Relaxed structures from a DFT study of an N vacancy near the interface of Al2O3 on Al0.25Ga0.75N(0001)

They can include metastable forms and reference structures, such as a clean host or a free molecule. Learned potentials proposed many of the starting structures, and made any amorphous part.

A periodic cell (Al71Ga56H4N74O79, net moment 1 μB), relaxed in r2SCAN:
284
Lattice="11.4785 0 0 -0.4415 11.47 0 -0.3357 -0.4538 23.5157" pbc="T T T"
N 3.469 0.887 0.014
N 5.515 3.148 -0.002
N 2.495 4.012 0.122
N 0.801 10.117 0.065
N 0.319 1.712 0.211
N 8.663 2.47 0.17
N 10.882 4.841 0.16
N 4.746 6.279 0.234
N 6.933 8.531 0.207
N 6.527 0.146 0.322
N 1.747 7.087 0.292
N 10.074 7.907 0.341
N 3.948 9.323 0.261
N 9.094 10.954 0.34
Al 5.155 1.442 0.723
Ga 2.16 2.188 0.725
Ga 7.242 3.831 0.732
Ga 10.431 3.041 0.78
Ga 4.304 4.461 0.769
Ga 1.19 5.27 0.822
Ga 6.697 6.59 0.839
Ga 2.565 10.626 0.765
Ga 10.943 11.356 0.814
Al 8.258 0.754 0.89
Ga 9.476 6.098 0.881
Al 3.513 7.562 0.861
Ga 0.378 8.378 0.865
Ga 8.662 9.105 0.915
Al 5.675 9.798 0.869
N 5.166 1.39 2.671
N 2.146 2.168 2.703
N 10.505 2.975 2.727
N 7.393 3.721 2.742
N 4.31 4.48 2.731
N 3.402 7.554 2.746
N 2.554 10.667 2.727
N 8.233 0.689 2.767
N 1.238 5.305 2.771
N 9.629 6.026 2.84
N 6.532 6.784 2.789
N 0.402 8.313 2.807
N 8.726 9.095 2.831
N 5.664 9.884 2.754
N 10.944 11.374 2.757
Al 6.498 0.18 3.343
Al 3.439 0.931 3.338
Ga 5.63 3.187 3.34
Ga 2.545 3.974 3.348
Ga 0.359 1.701 3.36
Ga 8.729 2.473 3.377
Ga 10.955 4.749 3.405
Ga 7.843 5.497 3.41
Ga 4.756 6.273 3.359
Al 1.685 7.045 3.386
Ga 10.078 7.822 3.411
Ga 6.955 8.571 3.417
Ga 3.871 9.36 3.354
Ga 0.809 10.121 3.404
Ga 9.157 10.896 3.399
N 6.52 0.175 5.246
N 3.405 0.893 5.257
N 0.313 1.719 5.32
N 8.787 2.47 5.336
N 5.642 3.207 5.297
N 2.544 3.973 5.303
N 4.796 6.308 5.322
N 1.667 7.033 5.285
N 3.841 9.384 5.306
N 10.934 4.699 5.365
N 7.816 5.538 5.356
N 10.04 7.845 5.359
N 6.992 8.559 5.372
N 0.828 10.127 5.35
N 9.172 10.838 5.354
Ga 8.284 0.675 5.934
Ga 5.175 1.423 5.909
Ga 2.099 2.188 5.947
Ga 7.415 3.724 5.932
Ga 4.319 4.502 5.898
Ga 9.615 6.025 5.934
Al 6.531 6.803 5.921
Ga 3.432 7.576 5.921
Ga 0.353 8.328 5.948
Al 8.735 9.087 5.943
Ga 5.635 9.864 5.92
Al 2.553 10.629 5.928
Ga 11.389 -0.084 5.965
Al 10.508 2.953 5.961
Ga 1.227 5.252 5.961
N 4.273 4.491 7.839
N 6.535 6.805 7.809
N 8.756 9.096 7.839
N 2.571 10.601 7.829
N -0.055 -0.056 7.925
N 8.288 0.7 7.893
N 5.164 1.438 7.86
N 2.062 2.222 7.927
N 10.504 2.899 7.871
N 7.442 3.692 7.885
N 1.258 5.221 7.937
N 9.625 6.009 7.877
N 3.437 7.62 7.875
N 0.354 8.313 7.896
N 5.588 9.871 7.869
Ga 5.63 3.23 8.441
Ga 4.761 6.294 8.418
Ga 6.965 8.614 8.446
Ga 6.507 0.186 8.506
Ga 3.398 0.915 8.51
Al 0.336 1.682 8.545
Al 8.754 2.442 8.468
Al 2.578 3.963 8.481
Ga 10.913 4.715 8.51
Ga 7.845 5.52 8.469
Ga 1.685 7.049 8.511
Ga 10.063 7.791 8.511
Al 3.86 9.374 8.474
Ga 0.812 10.092 8.54
Ga 9.198 10.881 8.507
N 4.77 6.273 10.338
N 8.784 2.461 10.351
N 5.606 3.263 10.378
N 2.659 3.971 10.391
N 7.817 5.531 10.419
N 6.942 8.691 10.382
N 3.86 9.409 10.373
N 6.468 0.198 10.47
N 3.371 0.881 10.48
N 0.308 1.674 10.493
N 10.884 4.691 10.485
N 1.699 7.024 10.486
N 10.067 7.756 10.458
N 0.854 10.041 10.507
N 9.218 10.88 10.454
Ga 7.41 3.709 10.909
Ga 1.244 5.194 10.887
Ga 5.128 1.503 11.021
Al 10.466 2.923 11.042
Al 4.387 4.555 10.984
Ga 6.507 6.857 10.958
Ga 3.499 7.593 10.975
Ga 8.751 9.103 11
Al 5.6 9.901 10.993
Ga 8.285 0.681 11.068
Ga 2.088 2.22 11.059
Ga 0.345 8.252 11.144
Al 2.557 10.593 11.113
Ga -0.056 -0.189 11.188
Ga 9.546 6.004 11.168
H 8.322 0.702 12.603
O 7.339 3.349 12.74
O 4.751 4.755 12.746
O 1.195 4.981 12.718
O 6.598 7.327 12.728
O 5.342 9.896 12.734
O 4.736 1.999 12.842
O 3.876 7.471 12.78
O 9.066 8.957 12.823
O 10.42 2.96 12.868
O 2.595 10.778 12.91
O 1.868 2.404 12.981
O 9.011 6.106 13.001
O 0.243 7.868 13.047
O -0.244 10.717 12.995
Al 8.158 7.638 13.548
Al 5.69 3.366 13.604
Al 8.768 2.823 13.725
Al 0.526 3.558 13.663
Al 5.324 8.281 13.695
Al 3.997 6.023 13.798
Al 0.854 6.366 13.774
Al 4.171 10.722 13.834
Al 10.574 9.178 13.946
Al 3.316 2.138 13.969
Al 1.144 11.145 14.186
O 8.696 1.27 14.635
O -0.346 5.328 14.575
O 2.416 6.166 14.657
O 6.968 8.555 14.749
O 5.545 0.385 14.824
O 4.121 3.519 14.814
Al 9.351 5.693 14.777
O 5.105 6.764 14.923
O 4.245 9.293 14.869
O 3.098 0.677 15
O 9.018 3.945 15.015
O 9.623 7.601 14.971
O 0.448 0.796 15.062
O 6.677 2.884 15.062
O 0.761 9.642 15.123
O 9.478 10.186 15.119
Al 10.177 0.437 15.259
Al 7.044 1.074 15.44
O 0.883 3.345 15.399
O 7.532 5.848 15.518
Al 8 9.545 15.837
Al 6.516 7.23 16.006
Al 7.491 4.121 16.125
Al -0.082 4.733 16.311
Al 4.509 0.747 16.36
Al 2.361 6.358 16.424
O 7.26 11.002 16.416
Al 4.294 3.846 16.542
Al 0.562 1.922 16.556
Al 4.039 9.028 16.561
O 2.523 8.103 16.747
O 10.324 1.264 16.788
O 9.769 5.697 16.756
Al 1 9.12 16.777
O 0.739 6.153 16.866
Al 9.666 7.49 16.877
O 6.145 1.334 17.046
O 7.998 8.166 16.965
O 3.799 2.26 17.134
O 5.891 4.399 17.133
O 5.324 7.95 17.228
O 3.245 5.097 17.287
O 10.81 8.799 17.294
O 3.952 10.656 17.305
O -0.206 3.408 17.54
O 8.493 3.691 17.606
Al 7.152 0.277 17.942
Al 9.606 2.375 17.936
O 1.512 1.328 18.007
Al 9.112 5.255 18.429
O 1.562 9.809 18.373
O 8.477 1.109 18.644
Al 3.228 2.23 18.813
O 9.712 7.113 18.817
Al 5.822 4.542 18.908
Al 5.069 7.586 18.951
Al 10.268 9.228 18.966
Al 1.511 -0.083 19.113
O 5.897 10.687 19.103
O 2.075 3.599 19.231
O 8.666 10.021 19.219
Al 4.075 10.566 19.227
O -0.651 10.942 19.189
Al 0.242 3.394 19.345
Al 2.919 5.218 19.259
O 4.646 5.916 19.263
O 3.736 8.724 19.271
O 10.608 4.862 19.441
O 7.479 5.168 19.358
O 1.674 6.555 19.37
O 3.395 0.525 19.471
O 10.529 2.086 19.492
O 4.765 3.227 19.523
Al 1.932 8.362 19.534
Al 9.824 0.408 19.583
Al -0.208 6.578 19.68
Al 7.101 9.582 19.743
O 6.505 7.978 19.825
O 0.097 8.427 19.945
O 1.567 -0.342 21.019
Al 7.592 5.081 21.12
O 6.687 2.012 21.166
O 0.5 3.589 21.232
O 3.085 5.028 21.183
O 3.966 10.526 21.197
O 9.245 0.546 21.306
O 3.363 2.21 21.403
Al 5.203 2.863 21.423
O 10.781 6.291 21.442
O 2.028 8.588 21.35
O 8.854 3.849 21.478
O 5.873 4.718 21.462
O 7.228 9.641 21.515
Al 3.165 0.381 21.555
O 7.997 6.754 21.639
O 4.807 7.551 21.597
O 9.996 9.199 21.621
Al 0.456 9.524 21.64
Al 8.272 2.065 21.798
Al 2.21 3.57 21.756
Al 10.548 4.501 21.786
Al 6.606 7.962 21.798
Al 4.493 5.809 21.902
Al 3.653 8.917 21.914
Al 9.615 7.458 22.044
Al 8.725 10.403 22.042
H -0.026 1.235 22.705
H 6.218 -0.331 22.812
H 1.379 6.659 22.786

A periodic cell (Al71Ga56H4N74O79, charge +1), relaxed in r2SCAN:
284
Lattice="11.4785 0 0 -0.4415 11.47 0 -0.3357 -0.4538 23.5157" pbc="T T T"
N 3.491 0.902 0.018
N 5.595 3.218 0.049
N 2.511 4.016 0.12
N 10.883 4.822 0.12
N 0.79 10.095 0.066
N 0.34 1.7 0.198
N 8.694 2.453 0.154
N 4.748 6.293 0.236
N 6.928 8.564 0.203
N 6.532 0.168 0.313
N 1.736 7.085 0.276
N 10.011 7.833 0.342
N 3.946 9.332 0.254
N 9.102 10.942 0.333
Al 5.175 1.472 0.733
Ga 2.172 2.19 0.727
Ga 10.463 3.02 0.765
Ga 7.337 3.764 0.764
Ga 4.305 4.474 0.786
Ga 1.193 5.267 0.808
Ga 2.563 10.632 0.762
Ga 10.95 11.351 0.813
Al 8.27 0.74 0.886
Ga 9.501 6.011 0.878
Ga 6.575 6.743 0.866
Al 3.491 7.581 0.858
Ga 0.348 8.354 0.859
Ga 8.662 9.112 0.919
Al 5.66 9.835 0.868
N 5.166 1.405 2.671
N 2.144 2.176 2.699
N 10.505 2.979 2.71
N 7.389 3.742 2.727
N 4.302 4.498 2.738
N 3.388 7.565 2.739
N 5.656 9.9 2.749
N 2.546 10.675 2.72
N 8.231 0.699 2.76
N 1.222 5.311 2.756
N 9.598 6.023 2.809
N 6.513 6.809 2.795
N 0.382 8.313 2.794
N 8.716 9.104 2.827
N 10.941 11.38 2.751
Al 6.495 0.193 3.348
Al 3.435 0.939 3.339
Ga 5.618 3.199 3.344
Ga 0.359 1.704 3.361
Ga 8.733 2.479 3.378
Ga 2.532 3.982 3.351
Ga 10.944 4.75 3.402
Ga 7.822 5.513 3.417
Ga 4.731 6.289 3.379
Al 1.671 7.052 3.383
Ga 10.063 7.826 3.406
Ga 6.946 8.601 3.434
Ga 3.862 9.372 3.357
Ga 0.802 10.124 3.401
Ga 9.157 10.906 3.403
N 6.517 0.184 5.244
N 3.401 0.902 5.253
N 0.307 1.728 5.314
N 8.78 2.481 5.325
N 5.639 3.219 5.291
N 2.536 3.982 5.299
N 7.806 5.549 5.349
N 4.787 6.32 5.326
N 1.658 7.04 5.277
N 10.03 7.847 5.348
N 3.835 9.392 5.303
N 0.821 10.132 5.343
N 9.167 10.846 5.35
N 10.923 4.71 5.352
N 6.985 8.571 5.374
Ga 8.28 0.683 5.937
Ga 5.17 1.432 5.911
Ga 2.094 2.195 5.949
Ga 7.409 3.734 5.938
Ga 4.311 4.511 5.903
Ga 9.606 6.032 5.94
Al 6.522 6.815 5.929
Ga 3.421 7.588 5.927
Ga 0.345 8.334 5.947
Al 8.731 9.095 5.947
Ga 5.626 9.876 5.927
Al 2.547 10.637 5.929
Ga 11.386 -0.077 5.967
Al 10.503 2.962 5.96
Ga 1.22 5.261 5.961
N 4.269 4.498 7.838
N 6.532 6.813 7.81
N 8.753 9.103 7.837
N 2.566 10.609 7.826
N -0.058 -0.049 7.921
N 8.286 0.709 7.89
N 5.161 1.447 7.857
N 2.058 2.23 7.923
N 10.5 2.907 7.865
N 7.439 3.701 7.883
N 1.253 5.229 7.932
N 9.62 6.016 7.875
N 3.431 7.628 7.874
N 0.349 8.319 7.891
N 5.584 9.879 7.87
Ga 5.627 3.237 8.444
Ga 4.756 6.303 8.421
Ga 6.504 0.195 8.508
Ga 3.395 0.923 8.511
Al 0.332 1.69 8.545
Al 8.752 2.45 8.47
Al 2.573 3.97 8.482
Ga 10.91 4.722 8.513
Ga 7.84 5.528 8.474
Ga 1.679 7.056 8.513
Ga 10.059 7.799 8.515
Ga 6.962 8.623 8.451
Al 3.855 9.382 8.478
Ga 0.808 10.099 8.541
Ga 9.196 10.889 8.51
N 4.768 6.28 10.338
N 8.784 2.468 10.351
N 5.606 3.27 10.378
N 2.658 3.978 10.389
N 7.816 5.538 10.42
N 6.941 8.697 10.383
N 3.858 9.416 10.373
N 6.468 0.204 10.469
N 3.37 0.888 10.478
N 0.307 1.68 10.491
N 10.883 4.698 10.484
N 1.696 7.031 10.485
N 10.065 7.763 10.459
N 0.852 10.048 10.505
N 9.216 10.888 10.455
Ga 7.41 3.716 10.911
Ga 1.243 5.2 10.889
Ga 5.128 1.51 11.02
Al 10.467 2.929 11.043
Al 4.386 4.562 10.984
Ga 6.505 6.863 10.96
Ga 3.497 7.599 10.977
Ga 8.749 9.11 11.003
Al 5.599 9.907 10.993
Ga 8.284 0.689 11.069
Ga 2.087 2.227 11.058
Ga 0.343 8.259 11.145
Al 2.555 10.6 11.112
Ga -0.057 -0.182 11.19
Ga 9.546 6.011 11.168
H 8.32 0.71 12.605
O 7.345 3.356 12.74
O 4.755 4.76 12.744
O 1.198 4.986 12.72
O 6.598 7.332 12.73
O 5.343 9.899 12.734
O 4.743 2.002 12.841
O 3.874 7.473 12.782
O 9.068 8.963 12.826
O 10.425 2.966 12.868
O 2.596 10.785 12.909
O 1.87 2.406 12.981
O 9.015 6.112 13.001
O 0.245 7.876 13.047
O -0.243 10.725 12.997
Al 8.159 7.643 13.548
Al 5.696 3.371 13.6
Al 8.774 2.828 13.724
Al 0.532 3.56 13.662
Al 5.324 8.285 13.694
Al 3.998 6.025 13.799
Al 0.859 6.374 13.772
Al 4.174 10.727 13.831
Al 10.577 9.183 13.944
Al 3.321 2.141 13.964
Al 1.15 11.149 14.185
O 8.706 1.276 14.639
O -0.338 5.343 14.583
O 2.417 6.17 14.664
O 5.554 0.384 14.823
O 4.121 3.526 14.807
Al 9.358 5.699 14.771
O 6.971 8.558 14.753
O 5.106 6.766 14.925
O 4.244 9.297 14.868
O 3.108 0.681 14.999
O 9.027 3.95 15.015
O 9.626 7.604 14.974
O 0.457 0.798 15.07
O 6.682 2.888 15.059
O 0.77 9.647 15.126
O 9.486 10.188 15.125
Al 10.185 0.439 15.262
Al 7.052 1.079 15.436
O 0.879 3.349 15.403
O 7.542 5.855 15.519
Al 8.005 9.547 15.837
Al 6.52 7.232 16.003
Al 7.502 4.125 16.116
Al -0.078 4.736 16.312
Al 4.518 0.748 16.35
Al 2.364 6.359 16.429
O 7.268 11.007 16.418
Al 4.298 3.852 16.529
Al 0.567 1.925 16.555
Al 4.043 9.031 16.557
O 10.333 1.263 16.797
O 9.777 5.697 16.765
O 2.528 8.103 16.76
Al 1.009 9.127 16.777
O 0.75 6.14 16.895
Al 9.669 7.491 16.873
O 6.149 1.34 17.044
O 8.005 8.174 16.974
O 3.806 2.265 17.124
O 5.895 4.408 17.116
O 5.329 7.954 17.229
O 3.256 5.1 17.297
O 10.823 8.791 17.299
O 3.955 10.66 17.308
O -0.201 3.414 17.55
O 8.496 3.692 17.609
Al 7.155 0.282 17.938
Al 9.608 2.375 17.939
O 1.52 1.342 18.022
Al 9.122 5.253 18.43
O 1.572 9.816 18.38
O 8.48 1.109 18.653
Al 3.226 2.227 18.79
O 9.722 7.1 18.83
Al 5.828 4.547 18.88
Al 5.076 7.589 18.945
Al 10.282 9.229 18.962
Al 1.521 -0.08 19.121
O 5.905 10.689 19.101
O 2.095 3.597 19.247
O 8.683 10.019 19.234
Al 4.082 10.571 19.221
O -0.638 10.942 19.195
Al 0.259 3.376 19.341
Al 2.928 5.221 19.254
O 4.659 5.918 19.278
O 3.747 8.726 19.285
O 7.477 5.172 19.351
O 1.682 6.556 19.383
O 3.403 0.537 19.486
O 10.531 2.083 19.498
O 4.785 3.234 19.52
O 10.608 4.844 19.486
Al 1.942 8.365 19.531
Al 9.832 0.403 19.578
Al -0.196 6.579 19.68
Al 7.109 9.582 19.733
O 6.512 7.977 19.827
O 0.104 8.432 19.951
O 1.579 -0.339 21.032
Al 7.592 5.075 21.104
O 6.689 1.996 21.184
O 0.521 3.563 21.234
O 3.094 5.032 21.19
O 3.981 10.532 21.199
O 9.258 0.538 21.306
O 3.415 2.221 21.44
Al 5.221 2.879 21.393
O 10.794 6.295 21.449
O 2.035 8.588 21.351
O 8.847 3.841 21.469
O 5.888 4.715 21.495
O 7.233 9.639 21.512
Al 3.186 0.387 21.552
O 4.816 7.553 21.608
O 9.998 9.176 21.641
Al 0.463 9.517 21.634
Al 2.231 3.567 21.749
Al 10.557 4.492 21.72
O 7.987 6.737 21.655
Al 8.287 2.052 21.773
Al 6.608 7.965 21.777
Al 4.503 5.812 21.889
Al 3.66 8.923 21.903
Al 9.607 7.443 22.034
Al 8.733 10.393 22.031
H -0.001 1.223 22.692
H 6.216 -0.307 22.802
H 1.37 6.661 22.77

A periodic cell (Al71Ga56H4N74O79, charge +2, net moment 1 μB), relaxed in r2SCAN:
284
Lattice="11.4785 0 0 -0.4415 11.47 0 -0.3357 -0.4538 23.5157" pbc="T T T"
N 3.482 0.9 0.013
N 8.71 2.425 0.145
N 5.57 3.199 0.054
N 2.525 4.008 0.111
N 10.916 4.807 0.094
N 0.793 10.107 0.057
N 0.34 1.702 0.191
N 4.71 6.298 0.222
N 6.924 8.6 0.196
N 3.943 9.338 0.25
N 6.531 0.181 0.306
N 1.721 7.089 0.266
N 10.03 7.861 0.329
N 9.109 10.931 0.324
Al 5.15 1.453 0.736
Ga 2.171 2.187 0.726
Ga 10.474 3.014 0.766
Ga 7.289 3.563 0.789
Ga 4.3 4.471 0.792
Ga 1.23 5.259 0.8
Ga 2.559 10.638 0.761
Ga 10.953 11.356 0.81
Al 8.28 0.711 0.884
Ga 9.744 6.07 0.92
Ga 6.401 6.904 0.906
Al 3.456 7.598 0.852
Ga 0.369 8.387 0.859
Ga 8.667 9.119 0.925
Al 5.645 9.868 0.865
N 5.165 1.406 2.671
N 2.145 2.179 2.695
N 10.508 2.982 2.706
N 7.391 3.74 2.708
N 4.303 4.502 2.737
N 1.226 5.314 2.747
N 3.386 7.569 2.732
N 5.655 9.905 2.745
N 2.546 10.678 2.717
N 10.941 11.382 2.747
N 8.233 0.699 2.755
N 9.612 6.029 2.805
N 6.508 6.816 2.79
N 0.384 8.318 2.79
N 8.718 9.105 2.827
Al 3.433 0.94 3.345
Al 6.495 0.197 3.355
Ga 0.364 1.703 3.366
Ga 8.745 2.472 3.385
Ga 5.607 3.199 3.354
Ga 2.532 3.98 3.358
Ga 10.961 4.738 3.419
Ga 7.825 5.516 3.391
Ga 4.713 6.288 3.395
Al 1.671 7.055 3.387
Ga 10.07 7.847 3.426
Ga 6.95 8.622 3.449
Ga 3.859 9.377 3.362
Ga 0.805 10.131 3.408
Ga 9.163 10.911 3.411
N 6.519 0.187 5.244
N 3.402 0.904 5.254
N 0.309 1.73 5.313
N 8.782 2.485 5.322
N 5.643 3.222 5.288
N 2.538 3.985 5.298
N 7.809 5.553 5.32
N 4.789 6.323 5.326
N 1.66 7.042 5.275
N 3.837 9.395 5.302
N 0.823 10.134 5.344
N 10.926 4.712 5.354
N 10.032 7.85 5.352
N 6.987 8.574 5.375
N 9.169 10.848 5.35
Ga 8.281 0.685 5.945
Ga 5.171 1.432 5.918
Ga 7.413 3.739 5.939
Ga 4.312 4.511 5.911
Ga 9.606 6.034 5.944
Al 6.526 6.816 5.93
Ga 3.421 7.593 5.935
Ga 5.625 9.88 5.937
Al 2.548 10.641 5.936
Ga 11.388 -0.075 5.976
Ga 2.096 2.197 5.957
Al 10.506 2.962 5.967
Ga 1.225 5.264 5.971
Ga 0.351 8.337 5.958
Al 8.734 9.1 5.958
N 4.272 4.5 7.839
N 6.536 6.813 7.806
N 8.756 9.106 7.841
N 2.569 10.611 7.829
N -0.056 -0.047 7.924
N 8.288 0.711 7.892
N 5.164 1.449 7.858
N 2.061 2.232 7.924
N 10.502 2.909 7.865
N 7.443 3.705 7.877
N 1.255 5.231 7.933
N 9.621 6.018 7.873
N 3.434 7.629 7.876
N 0.352 8.321 7.895
N 5.586 9.881 7.873
Ga 5.631 3.239 8.449
Ga 4.76 6.305 8.426
Ga 6.506 0.197 8.515
Ga 3.398 0.925 8.517
Al 8.754 2.453 8.475
Al 2.576 3.972 8.489
Ga 10.912 4.724 8.519
Ga 7.842 5.53 8.481
Ga 1.682 7.058 8.522
Ga 10.062 7.8 8.521
Ga 6.965 8.623 8.457
Al 3.857 9.384 8.485
Ga 0.811 10.101 8.549
Ga 9.198 10.892 8.518
Al 0.335 1.692 8.551
N 4.771 6.282 10.339
N 8.786 2.47 10.352
N 5.611 3.272 10.379
N 2.66 3.979 10.392
N 7.819 5.539 10.421
N 6.943 8.697 10.385
N 3.86 9.416 10.376
N 6.471 0.205 10.472
N 3.373 0.89 10.48
N 0.31 1.682 10.493
N 10.886 4.7 10.484
N 1.699 7.032 10.488
N 10.068 7.765 10.461
N 0.854 10.05 10.509
N 9.218 10.89 10.46
Ga 7.414 3.718 10.916
Ga 1.246 5.201 10.894
Ga 5.131 1.511 11.024
Al 10.469 2.931 11.046
Al 4.389 4.563 10.987
Ga 6.507 6.863 10.965
Ga 3.5 7.6 10.983
Ga 8.752 9.111 11.008
Al 5.602 9.907 10.996
Ga 8.286 0.691 11.074
Ga 2.09 2.228 11.062
Ga 0.346 8.261 11.15
Al 2.558 10.602 11.117
Ga -0.055 -0.18 11.196
Ga 9.549 6.013 11.171
H 8.322 0.719 12.609
O 7.351 3.36 12.743
O 4.76 4.762 12.744
O 1.199 4.986 12.724
O 6.601 7.329 12.733
O 5.349 9.894 12.735
O 4.747 2.004 12.842
O 3.874 7.469 12.786
O 9.07 8.964 12.829
O 10.429 2.969 12.87
O 2.6 10.789 12.912
O 1.873 2.406 12.983
O 9.019 6.113 13.001
O 0.247 7.878 13.049
O -0.24 10.728 13.001
Al 5.7 3.374 13.599
Al 8.161 7.643 13.551
Al 8.78 2.828 13.726
Al 0.537 3.557 13.663
Al 5.326 8.28 13.695
Al 3.998 6.02 13.803
Al 0.862 6.377 13.773
Al 4.179 10.722 13.828
Al 10.58 9.186 13.945
Al 3.326 2.141 13.963
Al 1.154 11.151 14.188
O 8.709 1.277 14.643
O -0.334 5.354 14.593
O 2.417 6.169 14.671
O 5.555 0.382 14.821
O 4.121 3.531 14.804
Al 9.362 5.698 14.767
O 6.972 8.555 14.757
O 5.107 6.762 14.93
O 4.245 9.294 14.866
O 3.106 0.687 15.005
O 9.035 3.95 15.02
O 9.624 7.602 14.977
O 0.457 0.797 15.075
O 6.683 2.89 15.061
O 0.775 9.649 15.129
O 9.49 10.185 15.131
Al 10.184 0.437 15.266
Al 7.052 1.079 15.433
O 0.876 3.35 15.407
O 7.549 5.856 15.52
Al 8.005 9.547 15.838
Al 6.521 7.228 16.001
Al 7.507 4.126 16.112
Al 4.518 0.746 16.344
Al -0.078 4.735 16.314
Al 2.364 6.354 16.434
O 7.269 11.007 16.418
Al 4.302 3.854 16.524
Al 0.564 1.925 16.553
Al 4.045 9.026 16.552
O 10.333 1.258 16.805
O 9.781 5.697 16.776
O 2.53 8.098 16.77
Al 1.013 9.125 16.776
O 0.759 6.123 16.923
Al 9.666 7.489 16.867
O 6.146 1.34 17.043
O 8.007 8.177 16.983
O 3.809 2.268 17.12
O 5.898 4.415 17.108
O 5.33 7.951 17.231
O 3.268 5.103 17.308
O 10.83 8.777 17.302
O 3.956 10.656 17.307
O -0.207 3.415 17.556
O 8.493 3.694 17.616
Al 7.153 0.282 17.933
Al 9.603 2.374 17.939
O 1.52 1.352 18.032
Al 9.125 5.252 18.434
O 1.578 9.816 18.381
O 8.473 1.108 18.658
Al 3.213 2.218 18.773
O 9.723 7.089 18.846
Al 5.833 4.548 18.864
Al 5.08 7.586 18.943
Al 10.289 9.228 18.956
Al 1.523 -0.081 19.119
O 5.907 10.683 19.098
Al 2.93 5.22 19.245
O 8.691 10.016 19.239
Al 4.086 10.57 19.212
O -0.633 10.94 19.189
Al 0.267 3.357 19.334
O 2.101 3.594 19.252
O 4.667 5.916 19.301
O 3.755 8.723 19.299
O 7.474 5.171 19.357
O 1.688 6.554 19.392
O 3.406 0.536 19.485
O 10.524 2.079 19.502
O 4.8 3.236 19.52
O 10.605 4.828 19.521
Al 1.948 8.364 19.527
Al 9.834 0.397 19.567
Al -0.186 6.579 19.676
Al 7.113 9.578 19.721
O 6.519 7.97 19.83
O 0.109 8.434 19.951
O 1.581 -0.338 21.029
Al 7.587 5.068 21.103
O 6.686 1.983 21.204
O 0.527 3.537 21.233
O 3.092 5.026 21.188
O 3.988 10.536 21.201
O 9.266 0.535 21.302
O 3.427 2.217 21.439
Al 5.219 2.873 21.358
O 2.037 8.587 21.352
Al 3.189 0.385 21.539
O 8.84 3.839 21.486
O 5.895 4.706 21.533
O 10.804 6.298 21.453
O 7.237 9.635 21.506
O 4.822 7.553 21.619
O 10.002 9.174 21.637
Al 0.466 9.518 21.62
Al 2.236 3.557 21.732
Al 10.563 4.489 21.665
O 7.981 6.722 21.689
Al 8.297 2.041 21.754
Al 6.609 7.966 21.76
Al 4.501 5.811 21.863
Al 3.662 8.926 21.892
Al 9.611 7.445 22.014
Al 8.738 10.389 22.018
H 0.002 1.225 22.685
H 6.212 -0.29 22.795
H 1.354 6.667 22.76
